| formula | symmetry | system | method | remark | result |
|---|---|---|---|---|---|
| YNiAl<sub>3</sub>(101) surface | Pnma, No. 62 | - | the study of adsorption in HSE06+D4 (starting from r²SCAN's structures) | - | adsorption energy ΔE_H calculated with HSE06+D4 -0.81 eV; energy of adsorption of CO from the D4-corrected HSE06 hybrid functional -2.47 eV; hydrogen adsorption energy minus CO adsorption energy from HSE06 with the D4 dispersion correction 1.66 eV |
| KPd<sub>4</sub>Sn<sub>2</sub>(110) surface | I4/mcm, No. 140 | - | the study of adsorption in HSE06+D4 (starting from r²SCAN's structures) | - | adsorption energy ΔE_H calculated with HSE06+D4 -0.97 eV; energy of adsorption of CO from the D4-corrected HSE06 hybrid functional -2.09 eV; hydrogen adsorption energy minus CO adsorption energy from HSE06 with the D4 dispersion correction 1.12 eV |
| Sr2PtAs2 | Cmc21 | (130) surface | the study of adsorption in HSE06+D4 (starting from r²SCAN's structures) | at this coverage | adsorption energy ΔE_H calculated with HSE06+D4 -0.25 eV; HSE06-D4 adsorption energy of H relative to that of S 1.10 eV |
| In<sub>3</sub>PTe<sub>3</sub>(110) surface | Pmn2<sub>1</sub>, No. 31 | - | the study of adsorption in HSE06+D4 (starting from r²SCAN+rVV10's structures) | - | adsorption energy ΔE_H calculated with HSE06+D4 0.32 eV |